DFT results

rev-vdW-DF2 run on CH3C(N)CH2O* dissociation to CH3C(N)CHO* + H* at the (111) surface of copper finished: C-H bond length in the transition state (breaking bond) = 1.57 Å, magnitude of the TS imaginary frequency with the slab atoms held fixed = 872 1/cm, net charge on the adsorbate at the saddle point (Bader partitioning) = -1.02 e, zero-point vibrational energy correction to the forward reaction barrier = -0.19 eV
optB88-vdW//r2SCAN+rVV10 run on TiN(111) + 1 ML O (next-layer N sites) + 1/3 ML H (on O), ethanol adsorbed, 0.93 nm² periodic slab model (remark: not checked against measurements) finished: adsorption energy of the intact molecule, negative when bound = -0.83 eV
PBEsol ΔSCF on r2SCAN+rVV10 geometries run on clean GaAs(110) slab, N atom (in C6H18HfN3; bonded to 2 C and Hf; one of 2 alike) of the adsorbed product of the step Hf(NMe2)4 → Hf(NMe2)3* + NMe2*, 0.74 nm⁻² coverage (remark: not checked against measurements; the product may have lower forms) finished: N 1s core-electron binding energy shift (ΔCEBE) relative to N coordinated by 2 C and one Hf in the free TDMAH molecule = 0.21 eV
scalar-relativistic r2SCAN run on isolated neutral Be–Nb atom pair, lowest state found, referenced to the free atoms (remark: not checked against measurements) finished: interaction potential at an internuclear distance of 1.4 Å = 6.105 eV, interaction potential at an internuclear distance of 1.5 Å = 4.068 eV, interaction potential at an internuclear distance of 1.6 Å = 2.478 eV, interaction potential at an internuclear distance of 1.8 Å = 0.402 eV, interaction potential at an internuclear distance of 2 Å = -0.692 eV, interaction potential at an internuclear distance of 2.2 Å = -1.082 eV
HSE06 ΔSCF on r2SCAN geometries run on wurtzite gallium nitride, oxygen-on-nitrogen substitution adjacent to a fluorine-on-nitrogen substitution (O(N)–F(N)), charge +1, atom: F with 3 Ga at 1.91 to 2.43 Å, part of the defect (remark: such values missed their lab check, which had only other elements) finished: F 1s core-level binding energy shift relative to substitutional F on the N site in charge state +2 = -1.35 eV
transition-state theory on optB88-vdW//r2SCAN+rVV10 run on bare (110) face of tungsten, Mo(CO)6 adsorbed on a full inhibitor layer of trichloro(propyl)silane (bound by Si(nPr)Cl3 → SiC3H7* + 3 Cl*; 1.3 per nm²), less one molecule per cell,, 1.48 nm² periodic slab model (remark: not checked against measurements; the adsorbed molecule has taken so much charge that it has all but reacted; with estimated vibrations) finished: Arrhenius activation energy for molecular desorption (250 °C) = 4.61 eV, lg(k_des/s⁻¹), molecular desorption, T = 150 °C = -35.4, lg(k_des/s⁻¹), molecular desorption, T = 250 °C = -24.9, lg(k_des/s⁻¹), molecular desorption, T = 350 °C = -17.8
scalar-relativistic ωB97M-V run on isolated neutral S–As atom pair, lowest state found, referenced to the free atoms (remark: not checked against measurements) finished: interaction potential at an internuclear distance of 1.1 Å = 57.16 eV, interaction potential at an internuclear distance of 1.2 Å = 35.81 eV, interaction potential at an internuclear distance of 1.3 Å = 21.14 eV, interaction potential at an internuclear distance of 1.4 Å = 11.28 eV, interaction potential at an internuclear distance of 1.5 Å = 4.834 eV, interaction potential at an internuclear distance of 1.6 Å = 0.751 eV
ωB97X-D3(BJ) run on vapor-phase oxidative insertion of the acetylacetonate complex Ir(acac) into HCl yielding IrH(acac)Cl, acac: acetylacetonate finished: Ir Hirshfeld charge (product) = 0.21 e